Computed values

Within DFT-r2SCAN, the (101) surface of CuBe2GaS4 in I-42m is found to have a surface energy per unit area of 0.71 J/m2.